First-principles data

Within r2SCAN, intermetallic TiNiCu2 in I4/mmm, tetragonal is found to have a bulk modulus B of 176 GPa.
Within r²SCANh, Ba24ThZr2RuO32 in P4/mmm, tetragonal (remark: the magnetic order is undecided) is found to have a net magnetization of 0.07 μB per atom.
Within the study of doping limits (r²SCAN, against HSE06's band edges), CsCuAl2Se4 in Ima2 is found to have a Fermi-level limit for hole doping, measured upward from the top of the valence band of 0.18 eV and an n-type Fermi-level pinning position below the conduction band edge of 1.69 eV.
Y2Ir3Al9 in Cmcm was studied in r2SCAN, where its transport spin polarization (negative if minority spins dominate) equals 0.00 %, its minimum plasma frequency over all directions equals 2.18 eV, its max. eigenvalue of the ωp tensor equals 3.86 eV, its ρλ product equals 22.5 10⁻¹⁶ Ω m², its minimum ρλ over the transport axes equals 16.9 10⁻¹⁶ Ω m² and its highest ρλ among the transport axes equals 48.4 10⁻¹⁶ Ω m².
Rb2NaYH6 in Fm-3m was studied in HSE06, where its calculated band-gap energy equals 3.86 eV.
Within r2SCAN, the strontium scandium oxide SrSc3O5 in Cmcm, orthorhombic is found to have a ΔEf of -3.52 eV/atom.
intermetallic Na4Pt6Ga7 in Im-3m, cubic was studied in r2SCAN, where its calculated density equals 10.11 g cm⁻³, its E_coh equals 3.81 eV/atom and its density of states at the Fermi level equals 0.396 per eV per atom.
CuZn10Ga3Al4V6N24 in P1 was studied in r2SCAN, where its net magnetization equals 0.00 μB per atom.